Simulation summary

Mg4 O9 V2 in P$\bar{3}$c1 by HSE06 => calculated band gap 3.51 eV
Cl5 Cs2 F1 Pb2 in Amm2 by r2SCAN+rVV10 => electron mass (along c) 0.19 m_e, electron mass (along a) 1.2 m_e, electron mass (along b) 1.6 m_e
K1 O12 P4 Pr1 in C2/c by r2SCAN => mean electron effective mass 0.54 m_e
B2 Ce1 F1 O4 in Pbca by r2SCAN+U => shear modulus 35.3 GPa, Young's modulus 93.4 GPa, Poisson ratio 0.32, density 4.32 g/cm³, hydrostatic bulk modulus 85.3 GPa, universal anisotropy index 2.0
F6 Ir1 Sc1 in R$\bar{3}$ by r2SCAN => electron mass (in the ab plane) 1.6 m_e, electron mass (along c) 1.4 m_e
Au4 Ba1 In2 in I4/mcm by r2SCAN => field gradient Vzz (Ba) 21.3 ×10²¹ V/m², field gradient's asymmetry (Ba) 0.00, quadrupole coupling size (Ba) 122 MHz, highest NQR line (Ba) 60.9 MHz, field gradient Vzz (In) -10.9 ×10²¹ V/m², field gradient's asymmetry (In) 0.13
As4 Co1 Ni2 in C2/m by r2SCAN => mean Bader charge (Co) 0.13 e, mean Bader charge (Ni) 0.10 e, mean Bader charge (As) -0.08 e
Ga2 Hf2 Ir1 in P4/mnc by r2SCAN => quadrupole coupling size (Ga) 7.40 MHz, highest NQR line (Ga) 3.93 MHz
Ni9 O13 Zn2 in C2/m by r2SCAN+U => spin polarisation of current 50 %
HfTiN in P3m1 by r2SCAN => states at the Fermi level per eV per atom of its element (Hf 5d) 0.86, states at the Fermi level per eV per atom of its element (Ti 3d) 1.27, states at the Fermi level per eV per atom of its element (N 2p) 0.13
Sr2Ca3Pd2 in C2/m by r2SCAN => mean Bader charge (Sr) 1.09 e, mean Bader charge (Ca) 0.91 e, mean Bader charge (Pd) -2.45 e
Ce1 Ir1 Mn1 Si2 in I$\bar{4}$m2, 193Ir Mössbauer spectrum by r2SCAN => isomer shift against Ir metal (Ir) 0.18 mm/s
C$_{16}$H$_6$Cl$_2$N$_4$ in P2$_1$/c by r2SCAN+rVV10 => mean Bader basin volume (C) 9.1 Å³, mean Bader basin volume (H) 6.1 Å³, mean Bader basin volume (N) 16.3 Å³, mean Bader basin volume (Cl) 29.1 Å³
Au1 Ca1 Ga1 Sr1 in Amm2 by r2SCAN => width of hyperbolic range 0.00 eV, mean interband ε2 from 800 to 2500 nm 26
FrNa2P in Pmmn by r2SCAN+rVV10 => electron density of states mass 0.13 m_e, effective density of conduction states at 300 K 1.1e+18 per cm³, distance to the next conduction band 0.84 eV, hole mass 1.3 m_e, hole density of states mass 2.2 m_e, effective density of valence states at 300 K 8.4e+19 per cm³
Ag1 Ni2 Zn3 in P4/mmm by r2SCAN => interband ε2 (0.5 eV) 61, interband ε2 (0.75 eV) 28, interband ε2 (1 eV) 20, interband ε2 (1.25 eV) 17, interband ε2 (1.5 eV) 16, interband ε2 (2 eV) 9.8